First-principles data

Calculations on Si substituting for Sb in In2PSb [P3m1] (under +0.5% of biaxial strain in the (0001) plane, 1 in 9) with PET-OMat-S (machine-learned potential) yield a substitution energy E$_{sub}$ of 0.66 eV.

With DFT-PBEsol, we obtain for phosphorus-site silicon (next to 3 Al and 1 Ga) in ordered Ga$_{0.5}$Al$_{0.5}$P [No. 156] (1 in 18) a substitution energy E$_{sub}$ of 2.39 eV.

With SevenNet-l3i5+D3(BJ) (machine-learned potential), we obtain for indium-site tin in indium monosulfide [No. 194] (1 in 16) a substitution energy E$_{sub}$ of 0.22 eV.

With r2SCAN+SOC, we obtain for indium-site tin in ordered YSc$_{0.5}$In$_{0.5}$N$_{2}$ [No. 12] (1 in 4) (remark: doubtful: it includes the strain energy of another functional's geometry) a substitution energy E$_{sub}$ of 1.05 eV.

Calculations on silicon-site phosphorus (site 1 of 8) in ordered Ge$_{0.2}$Si$_{0.8}$ [No. 8] (1 in 24) with MACE-MPA-0 (machine-learned potential) yield a substitution energy E$_{sub}$ of -0.02 eV.

Calculations on S substituting for P (site 2 of 4) in GaAl4P4As [Cm] (1 in 12) with RPBE (remark: doubtful: it includes the strain energy of another functional's geometry) yield a substitution energy E$_{sub}$ of 0.63 eV.

With DFT-PBEsol, we obtain for arsenic-site bismuth (site 2 of 3) in AlAs$_{3}$Ga$_{5}$P$_{3}$ [No. 6] (1 in 6) a substitution energy E$_{sub}$ of 1.51 eV.

Calculations on platinum-site indium in cadmium platinum fluoride (CdPtF$_{6}$) [No. 148] (1 in 4) with DFT-r2SCAN (remark: doubtful: it includes the strain energy of another functional's geometry) yield a substitution energy E$_{sub}$ of -3.26 eV.

Calculations on phosphorus-site tin (site 2 of 2) in AsB$_{6}$N$_{3}$P$_{2}$ [No. 8] (1 in 4) with MACE-MPA-0 (machine-learned potential) yield a substitution energy E$_{sub}$ of 4.75 eV.

Calculations on tin-site zinc in Cu$_{3}$Sn intermetallic [No. 194] (1 in 6) with PET-OMat-S (machine-learned potential) yield a substitution energy E$_{sub}$ of -0.13 eV.

With DFT-r2SCAN, we obtain for oxygen-site arsenic (site 1 of 5) in In$_{2}$O$_{5}$P [No. 2] (1 in 20) (remark: doubtful: it includes the strain energy of another functional's geometry) a substitution energy E$_{sub}$ of 6.66 eV.

Calculations on sulfur-site selenium in zinc blende cadmium sulfide [No. 216] (1 in 16) with DFT-PBEsol yield a substitution energy E$_{sub}$ of 0.15 eV.

Calculations on In substituting for Al in hcp Al [P63/mmc] (1 in 48) with MACE-MPA-0 (machine-learned potential) yield a substitution energy E$_{sub}$ of 0.72 eV.

Calculations on aluminum-site magnesium (site 5 of 6) in Al$_{6}$As$_{5}$P [No. 6] (1 in 12) with DFT (LDA) yield a substitution energy E$_{sub}$ of 1.07 eV.

Calculations on aluminum-site magnesium in aluminum arsenide (1 in 16) with DFT-r2SCAN (remark: doubtful) yield a substitution energy E$_{sub}$ of 0.93 eV.

Calculations on tin-site aluminum in Ge$_{3}$Si$_{2}$Sn [No. 156] (1 in 4) with DFT-PBE (remark: doubtful: it includes the strain energy of another functional's geometry) yield a substitution energy E$_{sub}$ of -0.38 eV.